When a surface O atom (bonded to 3 Hf; 1.8 Å below the surface's top heavy atom; one of 3 alike) of fluorinated monoclinic HfO2(-111), with 18.3 F per nm² is calculated with r2SCAN ΔSCF on r2SCAN+rVV10 geometries (remark: its lab check passed, but had no case like this; the surface is metastable, as it has a lower form), the core-level O 1s binding energy (from the vacuum level, calibrated to one measured line) is 538.40 eV, the core-level O 1s binding-energy shift (relative to the substrate's own line) is 0.56 eV, the initial-state part of the O 1s shift (relative to the substrate's own line) is 0.30 eV and the final-state (screening) part of the O 1s shift (relative to the substrate's own line) is 0.26 eV.